formula & symmetry & case & functional & remark & result \\
\hline
Na2Cu2SSe & Amm2 & - & TASK & - & calculated minimum direct band gap 1.970 eV \\
YGaH$_{6}$ & #166 & - & revTPSS & - & E$_{f}$ 0.0 eV per atom \\
ordered Ba$_{0.5}$Sr$_{1.5}$MgAs$_{2}$ & #8 & +1.5% uniaxial strain along [001] & HSE06 hybrid DFT & - & calculated minimum direct band gap 1.644 eV \\
Hg3ZnSeTe3 & Pmm2 & +0.8% biaxial strain in the (001) plane & DFT (PBEsol) & - & cell volume per atom 31 A^3/atom \\
KNa2CuO2 & I4/mmm & - & WC & - & calculated energy gap 1.6 eV \\
GaAl$_{2}$As$_{2}$Bi & #119 & - & PBEsol on HSE06 bands + spin-orbit coupling & - & directionally averaged electron mobility at room temperature 12870 cm²/(V s); μ$_{e}$ in the basal plane at room temperature 13680 cm²/(V s); 300 K electron mobility along the crystallographic c-axis 11250 cm²/(V s); directionally averaged hole mobility at room temperature 2227 cm²/(V s); hole mobility in the ab plane at room temperature 2981 cm²/(V s); c-axis hole mobility at room temperature 718.6 cm²/(V s) \\
Heusler-type trimanganese silicide & - & - & r2SCAN meta-GGA & doubtful & lowest Γ-point phonon frequency excluding acoustic modes (imaginary reported as negative) 280.2 cm⁻¹ \\
AuAlO$_{2}$ & #33 & - & HSE06 hybrid DFT & without LO-TO splitting & highest Γ-point phonon frequency 889 cm⁻¹ \\
MgMn2Se2Te & Imm2 & on the lattice of MgZn2Se2Te & r2SCAN meta-GGA & - & largest atomic spin magnetic moment 4.448 μB \\
SrLaO$_{4}$ & #8 & +2.25% biaxial strain in the (100) plane & HSE06 hybrid DFT & - & calculated energy gap 0.0 eV \\
Y$_{2}$La$_{2}$ON$_{3}$ & #6 & - & DFT (PBEsol) & - & lowest Γ-point phonon frequency excluding acoustic modes (imaginary reported as negative) 105.5 cm⁻¹ \\
BaMgCu$_{2}$ & #166 & on the lattice of BaMgAu2 & DFT (PBEsol) & - & (ρλ)_ab 13.06 10⁻¹⁶ Ω m²; product of resistivity and electron mean free path along the c direction 23.33 10⁻¹⁶ Ω m² \\
BFCl$_{2}$ & #63 & at 3 GPa & HSE06+D3 & - & cell volume per atom 19 A^3/atom \\
MgZnGeS4 & I-4 & +2.4% uniaxial strain along [110], other dimensions held & DFT (PBEsol) & - & low-frequency dielectric constant 9 \\
IrPS & #198 & +3.6% uniaxial strain along [001], other dimensions held & r2SCAN meta-GGA & - & lowest Γ-point phonon frequency excluding acoustic modes (imaginary reported as negative) 131.0 cm⁻¹ \\
HgPb$_{2}$I$_{4}$ & #12 & - & DFT (PBEsol) & - & one-third of the trace of the high-frequency dielectric tensor 5.358; isotropically averaged refractive index n(λ → ∞) 2.315 \\
Sn$_{2}$PbSiO$_{8}$ & #12 & - & DFT-LDA & - & cell volume per atom 11 A^3/atom \\
NiIn$_{2}$ & #225 & - & PBEsol+DMFT & - & highest long-lived on-site d-electron moment in the paramagnetic (PM) phase 0.041 μB; largest unscreened (instantaneous) d-shell local moment 0.942 μB; quasiparticle mass enhancement 1.139 \\
CaSn2Bi & P4/mmm & - & r2SCAN meta-GGA & - & calculated energy gap 0.0 eV \\
ordered ZnS$_{0.2}$Se$_{0.8}$ & #160 & - & r2SCAN meta-GGA & - & cell volume per atom 22 A^3/atom \\
Rh$_{3}$Ga & #194 & - & DFT-LDA & - & calculated energy gap 0.0 eV \\
CuGa$_{3}$P$_{2}$S$_{2}$ & #115 & - & r2SCAN meta-GGA & - & lowest Γ-point phonon frequency excluding acoustic modes (imaginary reported as negative) 75.10 cm⁻¹ \\
Na$_{2}$Au$_{2}$SnPbO$_{4}$ & #5 & - & SevenNet-l3i5 (machine-learned potential) & doubtful: it relaxed to a cell whose proportions differ from the given one's by over 8% & Voigt–Reuss–Hill shear modulus 27.38 GPa; E$_{VRH}$ 71.32 GPa; ν (Hill average) 0.302; speed of sound (longitudinal, polycrystalline) 3.365 km s⁻¹; isotropic aggregate V$_{S}$ 1.790 km s⁻¹; Θ$_{D}$ (elastic) 235.7 K \\
ordered Ga$_{2.5}$Al$_{0.5}$N$_{2}$As & #156 & - & DFT (PBEsol) & - & E$_{f}$ -0.3 eV per atom \\
MgAcSiBr & R-3m & - & rVV10 & - & stiffness matrix element C13 19.32 GPa; stiffness matrix element C33 35.57 GPa; stiffness matrix element C44 17.58 GPa; ν (Hill average) 0.237 \\
MgTiN$_{2}$ & #166 & at 1.5 GPa & HSE06 hybrid DFT & - & calculated energy gap 1.3 eV \\
K$_{2}$CdSnS$_{4}$ & #5 & +1.6% uniaxial strain along [010] & TASK & - & calculated minimum direct band gap 3.310 eV \\
AuRhCu$_{2}$ & #123 & - & vdW-DF-cx & - & cell volume per atom 13 A^3/atom \\
ordered Cr$_{3}$Al$_{0.5}$Ga$_{0.5}$N & #225 & - & DFT (PBEsol) & - & D(E) averaged from about 0.2 eV below to about 0.2 eV above E$_{F}$ 1.003 states/eV per atom; Voigt–Reuss–Hill shear modulus 126.8 GPa; E$_{VRH}$ 327.0 GPa; stiffness matrix element C11 517.6 GPa; stiffness matrix element C12 130.5 GPa; stiffness matrix element C44 94.87 GPa \\
LiSrN & #131 & - & r²SCAN+rVV10 & - & calculated minimum direct band gap 1.187 eV \\
K2NiF4-type Ba$_{2}$RuO$_{4}$ & #139 & - & DFT (PBEsol) & - & calculated energy gap 0.0 eV \\
WPtAg & #129 & -2.4% biaxial strain in the (001) plane & HSE06 hybrid DFT & - & lowest Γ-point phonon frequency excluding acoustic modes (imaginary reported as negative) 42.75 cm⁻¹ \\